## CrPt [P4/mmm, tetragonal]
r2SCAN results
remark: not the ground state
net magnetic moment: 1.34 μB/atom

## KCrTe2 [R-3m]
PBEsol results
net magnetic moment: 0.75 μB/atom

## Fr5AuBr4 [I4/mmm], (100) surface, 7.8 Å film
HISS results
remark: doubtful: it includes the strain energy of another functional's geometry
surface energy: 0.17 J/m2

## La2MgN2 [I4/mmm, tetragonal]
r2SCAN results
density of states within about 0.4 eV of the Fermi level: 0.339 states/eV per atom

## GeMn2Se4 [I-42m, tetragonal], (1 0 1) surface, 15.2 Å thin film
PBEsol results
remark: not the ground state
density of states within about 0.2 eV of the Fermi level: 0.204 states/eV per atom
spin polarisation near the Fermi level: 62.39 %
largest spin moment on one atom: 4.071 μB

## In7Pd3 [Im-3m, cubic]
vdW-DF2 results
density of states within about 0.4 eV of the Fermi level: 0.339 states/eV per atom

## MnFe3Co [Cm], (010) surface, 5.9 Å film
PBEsol results
density of states within about 0.2 eV of the Fermi level: 1.324 states/eV per atom
spin polarisation near the Fermi level: 10.02 %
largest spin moment on one atom: 2.499 μB

## AlAuTa2 [P4mm, tetragonal]
PBEsol results
density of states within about 0.2 eV of the Fermi level: 0.559 states/eV per atom
mean Fermi velocity: 3.746 10⁵ m/s
elastic constant C11: 294.7 GPa
elastic constant C12: 124.7 GPa
elastic constant C13: 142.2 GPa
elastic constant C33: 241.1 GPa

## MgNi8Sc3 [Cm, monoclinic], Co_Ni (site 1 of 4), substituted fraction x = 1/24
PBEsol results
remark: doubtful
net spin moment of the cell: 0.473 μB

## H6PtSr2 [Cmce, orthorhombic], (1 1 0) surface, 10.3 Å thin film
optB88-vdW results
ionization energy: 3.85 eV

## S3TeTi2 [Pm, monoclinic]
rev-vdW-DF2 results
density of states within about 0.4 eV of the Fermi level: 0.413 states/eV per atom

## CaPt2Y, (110) surface slab, thickness ≈ 10 Å, indices referred to the ordered cell
HISS results
density of states within about 0.2 eV of the Fermi level: 0.384 states/eV per atom

## CaNiSi2, (11-20) film, about 8 Å thick (on the ordered crystal's own axes)
r2SCAN results
density of states within about 0.2 eV of the Fermi level: 0.378 states/eV per atom

## Ti6Co7Al16 [Fm-3m]
PBEsol results
density of states within about 0.4 eV of the Fermi level: 0.744 states/eV per atom

## LaAu2ZnAl, (100) film, about 8 Å thick
WC results
density of states within about 0.2 eV of the Fermi level: 0.662 states/eV per atom

## AlAu [P4/nmm, tetragonal], (1 0 1) surface, 8.8 Å thin film
PBEsol results
computed band gap: 0.00 eV
experiment: bulk AlAu (monoclinic B31, P21/m): band gap = 0 eV (metallic, no gap)